Calculated properties

With r²SCAN+rVV10, we obtain for the etch step NF3(g) → 2 F (each on 1 Sn) + NF (on 1 O) (NF3 breaking its N-F bond) on clean rutile-type SnO2(110) (1.29 nm² surface cell) (remark: sensitive to the slab's thickness) a F-N distance at the transition state (a bond that the reaction breaks) of 1.69 Å.